Calculated properties

[r2SCAN+rVV10] non-crystalline In2O3–Al2O3–SiO2 (83 mol% In2O3, 5.7 mol% Al2O3, 11.3 mol% SiO2) (remark: a learned potential made the glass): mass density ρ_m = 6.447 g/cm³, Young's modulus (Y) = 102 GPa, average cation coordination number = 5.45, mean bond distance = 2.121 Å, ΔE_form = -1.94 eV per atom
[DFT (r2SCAN)] amorphous Hf62Zr28Si10 oxide (remark: a learned potential made the glass): ε(0) = 17.9